First-principles data

compound & symmetry & theory & result \\
\hline
orthorhombic BiAu5 & Cmmm, no. 65 & r2SCAN & enthalpy of formation 0.1 eV per atom \\
Ba2Pd4GeAs3 & P-4m2 & r2SCAN & V_zz at the Ba nucleus -1.55 ×10²¹ V/m²; barium electric field gradient (EFG) asymmetry parameter 0.13; absolute value of eQV_zz/h at the barium nucleus 8.83 MHz; highest nuclear quadrupole resonance frequency of barium 4.43 MHz; V_zz at the Ge nucleus -12.8 ×10²¹ V/m²; germanium electric field gradient (EFG) asymmetry parameter 0.00 \\
tetragonal Mn4HfP2 & P42/mnm, no. 136 & r2SCAN & Mn-site μ_spin magnitude (incl. SOC) 2.28 μB \\
TiV14W & Cmmm & r2SCAN & Fermi-level density of states 1.38 per eV per atom \\